First-principles data

At the LAK on r2SCAN geometries level, In2O3 (Ia-3) with Nb on 1.56% of the In sites (4.8×10²⁰ cm⁻³) (periodic array of neutral dopants, site beside 6 O, at the undoped r2SCAN lattice, site symmetry 2, no spin-orbit coupling) (remark: the same calculation in HSE06 missed its lab check) shows a theoretical carrier-induced bandgap shift at matched electron density (undoped host, uniform neutralising background) of -0.005 eV, an optical band gap widening (undoped host, same electron concentration, jellium background) of 1.180 eV, an optical effective mass m*_opt of the dopant-free host with as many extra electrons and a uniform neutralizing background of 0.392 m_e and a bare free-carrier plasmon energy of the impurity-free host with the same number of added electrons in jellium of 1.83 eV. At the r2SCAN level, C on As's site next to interstitial H in cubic BAs (F-43m) (charge 0, C3v symmetry, local vibrational mode: the highest of 9, mainly a stretch of C-H) (remark: rough, as the stretch pulls hard on its neighbours) shows a ν_harm of 1845 1/cm, a vibrational wavenumber in the harmonic approximation using a cell with 64 sites and a single k point of 1891 1/cm and a wavenumber ν̃ in the harmonic approximation for ²H on the defect's H site of 1322 1/cm.